{"compound": "HfSiC2", "space_group": "P63mc", "method": "GLLB-SC", "average electron effective mass [m₀]": 0.60}
{"compound": "RbInSiO4", "space_group": "P63, no. 173", "method": "PBE", "average electron effective mass [m₀]": 0.47}